{"compound": "C4 Mo3 N2 Ta3", "space_group": "P2, No. 3", "method": "OFR2", "remark": "doubtful: it includes the strain energy of another functional's geometry", "heat of formation [eV atom⁻¹]": -0.62}
{"compound": "Au1 Cl2 K1", "space_group": "C2/m, No. 12", "method": "mBEEF", "remark": "doubtful: it includes the strain energy of another functional's geometry", "heat of formation [eV atom⁻¹]": -1.31}
{"compound": "Ag3 Ca2 Y4", "space_group": "Amm2, No. 38", "method": "PET-OMat-S (machine-learned potential)", "heat of formation [eV atom⁻¹]": -0.13}
{"compound": "Ag1 Au3 Pd3", "space_group": "P63/m, No. 176", "method": "AM05", "remark": "doubtful: it includes the strain energy of another functional's geometry", "heat of formation [eV atom⁻¹]": -0.04}
{"compound": "La2 Pd1 Pt1 Si2", "space_group": "Pc, No. 7", "method": "r2SCAN", "heat of formation [eV atom⁻¹]": -1.14}
{"compound": "Ca1 Ni3 Si9 Sr5", "space_group": "Amm2, No. 38", "method": "SevenNet-l3i5 (machine-learned potential)", "heat of formation [eV atom⁻¹]": -0.48}
{"compound": "Al3 Rb2", "space_group": "I4/mmm, No. 139", "method": "r2SCAN+D3(BJ)", "remark": "doubtful: it includes the strain energy of another functional's geometry", "heat of formation [eV atom⁻¹]": 0.01}
{"compound": "Bi3GaS3Te3", "space_group": "Pm", "method": "LAK", "remark": "doubtful: it includes the strain energy of another functional's geometry", "heat of formation [eV atom⁻¹]": -0.31}
{"compound": "Ba3LaY3O9", "space_group": "R3", "method": "AM05", "remark": "doubtful: it includes the strain energy of another functional's geometry", "heat of formation [eV atom⁻¹]": -3.25}
{"compound": "Au1 In1 Te3 Zr1", "space_group": "Cmcm, No. 63", "method": "PBEsol", "heat of formation [eV atom⁻¹]": -0.50}
{"compound": "Hf1 Pt4 S4 Se6", "space_group": "Cm, No. 8", "system": "free-standing 2D crystal, thickness 1 layer", "method": "rVV10", "heat of formation [eV atom⁻¹]": -0.45}
{"compound": "Cl2 Lu2 Sn1", "space_group": "P-3m1, No. 164", "system": "free-standing 2D crystal, thickness 1 layer", "method": "GAM", "remark": "doubtful: it includes the strain energy of another functional's geometry", "heat of formation [eV atom⁻¹]": -0.97}
{"compound": "Ga6 Y1", "space_group": "P4/nbm, No. 125", "method": "PBEsol", "heat of formation [eV atom⁻¹]": -0.37}
{"compound": "Al1 Cu1 Y1", "space_group": "P-62m, No. 189", "method": "optB88-vdW", "remark": "doubtful: it includes the strain energy of another functional's geometry", "heat of formation [eV atom⁻¹]": -0.52}
{"compound": "Hf2 N5 Nb1 Zr2", "space_group": "I4mm, No. 107", "method": "HSE06", "remark": "doubtful: it includes the strain energy of another functional's geometry", "heat of formation [eV atom⁻¹]": -1.66}
{"compound": "Ca2 O6 Rh1 Ru1", "space_group": "C2/m, No. 12", "method": "BEEF-vdW", "remark": "doubtful: it includes the strain energy of another functional's geometry", "heat of formation [eV atom⁻¹]": -1.79}